Compound, Symmetry, System, Theory, Remark, Result
SnSi5C3Ge3, "Pm, monoclinic", "aluminum atom occupying a silicon lattice site (site 3 of 5), with 20% aluminum", DFT-PBE, "doubtful: the average over energy may be far from the value at the Fermi level itself, and can even change the other way", density of electronic states g(E) within roughly 0.4 eV on either side of the Fermi level 0.103 states/eV per atom
TaNbN, "P31m, trigonal", "oxygen atom occupying a nitrogen lattice site (site 2 of 2), sublattice concentration 1/9", LAK, -, density of electronic states g(E) within roughly 0.4 eV on either side of the Fermi level 0.399 states/eV per atom
Ni2GeSi, Pmm2, -, DFT-PBE, -, density of electronic states g(E) within roughly 0.4 eV on either side of the Fermi level 0.316 states/eV per atom
anti-Th3P4-type La4Sb3, -, "neutral vacancy on the antimony sublattice, calculated in a cell of 28 atoms", DFT-r2SCAN, -, density of electronic states g(E) within roughly 0.4 eV on either side of the Fermi level 0.991 states/eV per atom
V3Al, "Pm-3n, cubic", "zinc atom occupying an aluminum lattice site, sublattice concentration 1/8", DFT-PBEsol, doubtful, density of electronic states g(E) within roughly 0.4 eV on either side of the Fermi level 1.476 states/eV per atom; net magnetic moment of the simulation cell (spin only) 0.035 Bohr magnetons
ScNi3, "Pm-3m, cubic", "cobalt atom occupying a nickel lattice site, with 16.7% cobalt", WC, -, density of electronic states g(E) within roughly 0.4 eV on either side of the Fermi level 1.000 states/eV per atom; spin polarisation in the vicinity of the Fermi level -45.27 %; net magnetic moment of the simulation cell (spin only) 2.102 Bohr magnetons; maximum local spin moment 1.110 Bohr magnetons
L10 NiCu, -, "gold atom occupying a copper lattice site, sublattice concentration 1/16", r²SCAN+rVV10, doubtful, density of electronic states g(E) within roughly 0.4 eV on either side of the Fermi level 1.054 states/eV per atom
RbAu4In6, P-6m2, "neutral Au-on-In antisite (4-fold site), 33-atom cell", DFT-r2SCAN, doubtful, density of electronic states g(E) within roughly 0.4 eV on either side of the Fermi level 0.308 states/eV per atom
Ge7C, "P-43m, cubic", -, GFN1-xTB (tight binding), -, density of electronic states g(E) within roughly 0.4 eV on either side of the Fermi level 0.124 states/eV per atom
HfNi2Si2, "I4/mmm, tetragonal", -, DFT-r2SCAN, -, density of electronic states g(E) within roughly 0.4 eV on either side of the Fermi level 0.502 states/eV per atom
Ti3CN2, "P-3m1, trigonal", "molybdenum atom occupying a titanium lattice site (next to 6 N), with 16.7% molybdenum", DFT-r2SCAN, -, density of electronic states g(E) within roughly 0.4 eV on either side of the Fermi level 0.359 states/eV per atom
Zr3Ti2Si3, P63/mcm, -, DFT-r2SCAN, -, density of electronic states g(E) within roughly 0.4 eV on either side of the Fermi level 0.543 states/eV per atom
TiNiSi, "P-62m, hexagonal", -, DFT-PBEsol, -, density of electronic states g(E) within roughly 0.4 eV on either side of the Fermi level 0.606 states/eV per atom
WSnSe4, P-6m2, -, DFT (LDA), -, density of electronic states g(E) within roughly 0.4 eV on either side of the Fermi level 0.327 states/eV per atom
Si2CGe, P3m1, "Ga substituting for Si (3-fold site), 1 in 18", DFT-PBE, -, density of electronic states g(E) within roughly 0.4 eV on either side of the Fermi level 0.167 states/eV per atom
ordered Sn0.5Ge0.5, "C2/m, monoclinic", "silicon atom occupying a germanium lattice site, 10% Si-doped, under +4.5% (010) epitaxial strain", DFT-PBEsol, -, density of electronic states g(E) within roughly 0.4 eV on either side of the Fermi level 0.419 states/eV per atom